Computed values

Calculations on the (010) surface of Cu2CdSiSe3Te (space group Cm) (12.3 Å film) with r²SCAN yield an electron affinity of 4.12 eV.

With mTASK, we obtain for the (100) surface of gallium tantalum oxide GaTaO4 (space group C2/m, monoclinic) (6.0 Å film) an electron affinity of 1.07 eV.

Calculations on the (100) surface of gallium arsenide GaAs (space group P42/mnm, tetragonal) (6.9 Å film) with r2SCAN+D3(BJ) yield an electron affinity of 4.20 eV. Measurements on GaAs (F-43m) find an electron affinity of 4 eV (single crystal, (100) face, photoemission yield spectroscopy).

With r²SCAN, we obtain for the (100) surface of ScAlO3 perovskite (space group Pnma) (10.4 Å film) an electron affinity of 2.93 eV.

Calculations on a 2D slab of TiS2I2 (space group P-1, triclinic) (2 layers) with r²SCAN yield an electron affinity of 5.02 eV.

Calculations on the (110) surface of sodium lead iridium hydride NaPbIrH6 (space group F-43m, cubic) (7.8 Å film) with r²SCAN yield an electron affinity of 2.72 eV.

Calculations on the (11-20) surface of Ca2AuO2Br (space group R-3m, rhombohedral) (9.4 Å film) with MGGAC yield an electron affinity of 1.82 eV.

With PBEsol, we obtain for the (11-20) surface of cadmium zinc selenide CdZn2Se3 (space group P3m1, trigonal) (8.2 Å film) an electron affinity of 4.06 eV.

With PBEsol, we obtain for the (110) surface of aluminum vanadium oxide AlVO4 (space group Cmcm, orthorhombic) (4.5 Å film) an electron affinity of 6.24 eV.

With rev-vdW-DF2, we obtain for the (110) surface of Ba4GeBr4 (space group C2/m, monoclinic) (13.5 Å film) an electron affinity of 2.61 eV.

Calculations on the (100) surface of Ga5PAs4 (space group I-4m2, tetragonal) (6.0 Å film) with HSE06 yield an electron affinity of 4.64 eV.

With HSE06, we obtain for the (110) surface of half-Heusler VRuSb (8.4 Å film) an electron affinity of 4.06 eV.